KIr4O8 [I4/m] was studied in DFT-r2SCAN, where its number of electrons in occupied 3p states per K atom equals 6.0, its centre of gravity of the occupied K 3p states with respect to the Fermi energy equals -14.20 eV, its number of electrons in occupied 5d states per Ir atom equals 6.8, its centre of gravity of the occupied Ir 5d states with respect to the Fermi energy equals -3.53 eV, its number of electrons in occupied 2p states per O atom equals 4.9 and its centre of gravity of the occupied O 2p states with respect to the Fermi energy equals -5.58 eV.
Mg4TaRh5 [#123] was studied in DFT-r2SCAN, where its number of electrons in occupied 5d states per Ta atom equals 3.8, its centre of gravity of the occupied Ta 5d states with respect to the Fermi energy equals -3.91 eV, its number of electrons in occupied 4d states per Rh atom equals 8.7 and its centre of gravity of the occupied Rh 4d states with respect to the Fermi energy equals -2.34 eV.